Calculated properties

r²SCAN+U predicts that Mn7FeO16(NO2) (space group P1) has an atomic volume of 10.3 Å3/atom.
r²SCAN+U gives Ba1 Mn4 O12 Sr3 (space group R-3m) a modulus of rigidity of 126 GPa and a Young's modulus of elasticity of 307 GPa.